Formula & System & Theory & Result \\
\hline
reactant complex of the gas-phase addition Mo((CH3)3CN)2(N(CH3)2)2 + CH3OH → Mo((CH3)3CNH)((CH3)3CN)(N(CH3)2)2(CH3O) & singlet spin state & ωB97X-D3(BJ) & H-O distance (bond that the reaction breaks) 0.98 Å; H-O Mayer bond order (bond that the reaction breaks) 0.89; Mo-O distance (bond that the reaction forms) 3.70 Å; Mo-O Mayer bond order (bond that the reaction forms) 0.06; H-N distance (bond that the reaction forms) 2.94 Å; H-N Mayer bond order (bond that the reaction forms) 0.00 \\
gas-phase protolysis Pt(acac)2 + HN(CH3)2 → Pt(N(CH3)2)(acac) + Hacac & Hacac: acetylacetone (enol), acac: acetylacetonate & ωB97X-D3(BJ) & H-O distance (new bond in the second product) 1.01 Å; H-O Mayer bond order (new bond in the second product) 0.86 \\
the transition state of the gas-phase protolysis Ni(acac)2 + HCOOH → Ni(HCOO)(acac) + Hacac & triplet path; Hacac: acetylacetone (enol), acac: acetylacetonate & ωB97X-V & H-O distance (forming bond) 1.04 Å; H-O Mayer bond order (forming bond) 0.73 \\
reactant complex of the gas-phase protolysis Ir(acac)(CO)2 + (CH3)2NNH2 → Ir(CH3N(CH3)NH)(CO)2 + Hacac & singlet; Hacac: acetylacetone (enol), acac: acetylacetonate & ωB97X-D3(BJ) & H-O distance (bond that the reaction forms) 2.35 Å; H-O Mayer bond order (bond that the reaction forms) 0.00 \\
transition state of the gas-phase silylation Rh(acac)(cod) + SiH2Cl2 → Rh(SiHCl2)(cod) + Hacac & singlet path, step 2 of 2; Hacac: acetylacetone (enol), acac: acetylacetonate, cod: 1,5-cyclooctadiene & ωB97X-D3(BJ) & H-O distance (bond that the reaction forms) 1.74 Å; H-O Mayer bond order (bond that the reaction forms) 0.08 \\
transition state of the gas-phase protolysis Co(acac)2 + HI → Co(acac)I + Hacac & quartet path; Hacac: acetylacetone (enol), acac: acetylacetonate & ωB97X-D3(BJ) & H-O distance (forming bond) 1.11 Å; H-O Mayer bond order (forming bond) 0.56 \\
the reactant complex of the gas-phase protolysis Ti(CH3CH(CH3)O)4 + N2H4 → Ti(CH3CH(CH3)O)3(NH2NH) + CH3CH(CH3)OH & singlet & ωB97X-D3(BJ) & H-O distance (bond that the reaction forms) 2.11 Å; H-O Mayer bond order (bond that the reaction forms) 0.03 \\